- clean (111) facet of Cu, HfCl4 adsorbed on a full inhibitor layer of acetic acid (bound by AcOH → C2H3O2* + ½ H2; 6.7 per nm²), surface cell area 1.48 nm²: transition-state theory on optB88-vdW//r2SCAN+rVV10 (remark: not checked against measurements; the inhibitors move aside, over an unknown barrier; with estimated vibrations) Arrhenius parameter Ea of molecular desorption at 250 °C 0.83 eV, lg(k_des/s⁻¹), molecular desorption, T = 150 °C 6.0, lg(k_des/s⁻¹), molecular desorption, T = 250 °C 7.9, lg(k_des/s⁻¹), molecular desorption, T = 350 °C 9.2
- clean (110) facet of Mo, MoO2Cl2 adsorbed on a full inhibitor layer of trimethoxy(phenyl)silane (bound by SiPh(OMe)3 → SiC9H13O3* + ½ H2; 1.3 per nm²), less one molecule per cell,, surface cell area 1.54 nm²: transition-state theory on optB88-vdW//r2SCAN+rVV10 (remark: not checked against measurements; with estimated vibrations) Arrhenius parameter Ea of molecular desorption at 400 °C 4.82 eV, lg(k_des/s⁻¹), molecular desorption, T = 250 °C -28.3, lg(k_des/s⁻¹), molecular desorption, T = 400 °C -17.9, lg(k_des/s⁻¹), molecular desorption, T = 550 °C -11.4
- clean (111) facet of Ir, (dimethylamino)trimethylsilane adsorbed, surface cell area 1.02 nm²: transition-state theory on r2SCAN+rVV10 Arrhenius parameter Ea of molecular desorption at 250 °C 1.35 eV, log10 A (s⁻¹), molecular desorption, 250 °C 18.8, lg(k_des/s⁻¹), molecular desorption, T = 150 °C 2.7, lg(k_des/s⁻¹), molecular desorption, T = 250 °C 5.8, lg(k_des/s⁻¹), molecular desorption, T = 350 °C 7.9, lg(k_des/s⁻¹), molecular desorption, T = 450 °C 9.3
- amorphous SiO2 with 4.1 OH per nm², (benzene)(1,3-cyclohexadiene)ruthenium adsorbed on a full inhibitor layer of bis(dimethylamino)dimethylsilane (bound by SiMe2(NMe2)2 + H* → SiC4H12N* + C2H7N; 2.1 per nm²), 1.45 nm² cell: transition-state theory on HSE06-D3(BJ)//r2SCAN+rVV10 (remark: not checked against measurements; one patch of a glass that a learned potential made; the slab has a lower form; with estimated vibrations) Arrhenius parameter Ea of molecular desorption at 250 °C 0.68 eV, lg(k_des/s⁻¹), molecular desorption, T = 150 °C 9.8, lg(k_des/s⁻¹), molecular desorption, T = 250 °C 11.4, lg(k_des/s⁻¹), molecular desorption, T = 350 °C 12.4
- AlN(0001), with NH2 on three in four of the top Al atoms and NH3 on the rest, tetrakis(dimethylamido)molybdenum adsorbed, 1.00 nm² cell: transition-state theory on rev-vdW-DF2//r2SCAN+rVV10 (remark: not checked against measurements; the polar slab has an unscreened field) Arrhenius parameter Ea of molecular desorption at 250 °C 0.47 eV, lg(k_des/s⁻¹), molecular desorption, T = 150 °C 11.8, lg(k_des/s⁻¹), molecular desorption, T = 250 °C 12.9
- amorphous Si₃N₄ with surface densities of 4.3 NH₂ and 4.3 NH per nm², (dimethylamino)dimethyl(octyl)silane adsorbed, surface cell area 2.33 nm²: transition-state theory on rev-vdW-DF2//r2SCAN+rVV10 (remark: not checked against measurements; one patch of a glass that a learned potential made; the slab has a lower form) Arrhenius parameter Ea of molecular desorption at 250 °C 0.85 eV, lg(k_des/s⁻¹), molecular desorption, T = 150 °C 10.0, lg(k_des/s⁻¹), molecular desorption, T = 250 °C 12.0
- clean (0001) facet of Co, MoOF4 adsorbed, surface cell area 0.84 nm²: transition-state theory on rev-vdW-DF2//r2SCAN+rVV10 (remark: this method missed its lab check on desorption; the adsorbed molecule has a nearly broken bond) Arrhenius parameter Ea of molecular desorption at 250 °C 1.02 eV, lg(k_des/s⁻¹), molecular desorption, T = 150 °C 5.0, lg(k_des/s⁻¹), molecular desorption, T = 250 °C 7.3, lg(k_des/s⁻¹), molecular desorption, T = 350 °C 8.9, lg(k_des/s⁻¹), molecular desorption, T = 450 °C 10.0
- amorphous HfO₂ film surface with an areal OH density of 6.7/nm², HfCl4 adsorbed on a full inhibitor layer of acetic acid (bound by AcOH + OH* → C2H3O2* + H2O; 6.7 per nm²), surface cell area 1.19 nm²: transition-state theory on r2SCAN+rVV10 (remark: not checked against measurements; one patch of a glass that a learned potential made; with estimated vibrations) Arrhenius parameter Ea of molecular desorption at 250 °C 1.46 eV, log10 A (s⁻¹), molecular desorption, 250 °C 18.6, lg(k_des/s⁻¹), molecular desorption, T = 150 °C 1.2, lg(k_des/s⁻¹), molecular desorption, T = 250 °C 4.5, lg(k_des/s⁻¹), molecular desorption, T = 350 °C 6.8
- amorphous Al₂O₃ film surface with an areal OH density of 7.2/nm², bis(cyclopentadienyl)dihydridomolybdenum adsorbed on a full inhibitor layer of (dimethylamino)trimethylsilane (bound by SiMe3(NMe2) + H* → SiC3H9* + C2H7N; 2.7 per nm²), surface cell area 1.11 nm²: transition-state theory on optB88-vdW//r2SCAN+rVV10 (remark: not checked against measurements; one patch of a glass that a learned potential made; the slab has a lower form; with estimated vibrations) Arrhenius parameter Ea of molecular desorption at 250 °C 0.74 eV, lg(k_des/s⁻¹), molecular desorption, T = 150 °C 8.1, lg(k_des/s⁻¹), molecular desorption, T = 250 °C 9.9, lg(k_des/s⁻¹), molecular desorption, T = 350 °C 11.0
- clean (0001) facet of Ru, tetrakis(dimethylamido)hafnium adsorbed on a full inhibitor layer of 3-hexyne (bound by hexyne → C6H9* + ½ H2; 3.2 per nm²), surface cell area 1.57 nm²: transition-state theory on rev-vdW-DF2//r2SCAN+rVV10 (remark: not checked against measurements; with estimated vibrations) Arrhenius parameter Ea of molecular desorption at 250 °C 0.63 eV, lg(k_des/s⁻¹), molecular desorption, T = 150 °C 11.5, lg(k_des/s⁻¹), molecular desorption, T = 250 °C 13.0
- bare C54-phase TiSi₂(001), HfCl4 adsorbed on a full inhibitor layer of bis(dimethylamino)dimethylsilane (bound by SiMe2(NMe2)2 → SiC4H12N* + C2H6N*; 1.3 per nm²), less one molecule per cell,, surface cell area 1.57 nm²: transition-state theory on rev-vdW-DF2//r2SCAN+rVV10 (remark: not checked against measurements; its electronic state is in doubt; the slab has a lower form; with estimated vibrations) Arrhenius parameter Ea of molecular desorption at 250 °C 3.50 eV, lg(k_des/s⁻¹), molecular desorption, T = 150 °C -24.1, lg(k_des/s⁻¹), molecular desorption, T = 250 °C -16.1, lg(k_des/s⁻¹), molecular desorption, T = 350 °C -10.7
- bare W(110), tricarbonyl(cycloheptatriene)molybdenum adsorbed, 1.13 nm² cell: transition-state theory on rev-vdW-DF2//r2SCAN+rVV10 (remark: this method missed its lab check on desorption; the adsorbed molecule has a nearly broken bond) Arrhenius parameter Ea of molecular desorption at 250 °C 5.87 eV, lg(k_des/s⁻¹), molecular desorption, T = 150 °C -48.5, lg(k_des/s⁻¹), molecular desorption, T = 250 °C -35.1, lg(k_des/s⁻¹), molecular desorption, T = 350 °C -26.1, lg(k_des/s⁻¹), molecular desorption, T = 450 °C -19.6
- GaN(0001) with three OH and one H₂O per four surface Ga atoms, butanethiol adsorbed, surface cell area 1.05 nm²: transition-state theory on rev-vdW-DF2//r2SCAN+rVV10 (remark: not checked against measurements; the polar slab has an unscreened field; the slab has a lower form) Arrhenius parameter Ea of molecular desorption at 250 °C 0.47 eV, lg(k_des/s⁻¹), molecular desorption, T = 150 °C 11.7, lg(k_des/s⁻¹), molecular desorption, T = 250 °C 12.8
- TiN(100) (clean surface), (benzene)(1,3-cyclohexadiene)ruthenium adsorbed on a full inhibitor layer of bis(dimethylamino)dimethylsilane (bound by SiMe2(NMe2)2 → SiC4H12N* + C2H6N*; 1.1 per nm²), less one molecule per cell,, surface cell area 1.78 nm²: transition-state theory on rev-vdW-DF2//r2SCAN+rVV10 (remark: not checked against measurements; with estimated vibrations) Arrhenius parameter Ea of molecular desorption at 250 °C 0.68 eV, lg(k_des/s⁻¹), molecular desorption, T = 150 °C 9.8, lg(k_des/s⁻¹), molecular desorption, T = 250 °C 11.4, lg(k_des/s⁻¹), molecular desorption, T = 350 °C 12.4
- a-Si₂N₂O with NH₂, OH and NH surface densities of 1.7, 3.4 and 3.4 nm⁻², GeH4 adsorbed, surface cell area 1.18 nm²: transition-state theory on rev-vdW-DF2//r2SCAN+rVV10 (remark: not checked against measurements; one patch of a glass that a learned potential made; the slab has a lower form) Arrhenius parameter Ea of molecular desorption at 250 °C 0.13 eV, lg(k_des/s⁻¹), molecular desorption, T = 150 °C 12.7, lg(k_des/s⁻¹), molecular desorption, T = 250 °C 13.0
- clean (111) facet of Pt, RuO4 adsorbed, surface cell area 1.07 nm²: transition-state theory on r2SCAN+rVV10 (remark: a structure isn't fully relaxed; its electronic state is in doubt) Arrhenius parameter Ea of molecular desorption at 250 °C 2.28 eV, log10 A (s⁻¹), molecular desorption, 250 °C 16.4, lg(k_des/s⁻¹), molecular desorption, T = 150 °C -10.8, lg(k_des/s⁻¹), molecular desorption, T = 250 °C -5.6, lg(k_des/s⁻¹), molecular desorption, T = 350 °C -2.1, lg(k_des/s⁻¹), molecular desorption, T = 450 °C 0.4
- amorphous TiO₂ film surface with an areal OH density of 4.1/nm², MoOCl4 adsorbed, surface cell area 1.46 nm²: transition-state theory on HSE06-D3(BJ)//r2SCAN+rVV10 (remark: not checked against measurements; one patch of a glass that a learned potential made) Arrhenius parameter Ea of molecular desorption at 250 °C 1.23 eV, lg(k_des/s⁻¹), molecular desorption, T = 150 °C 3.2, lg(k_des/s⁻¹), molecular desorption, T = 250 °C 6.0, lg(k_des/s⁻¹), molecular desorption, T = 350 °C 7.9, lg(k_des/s⁻¹), molecular desorption, T = 450 °C 9.2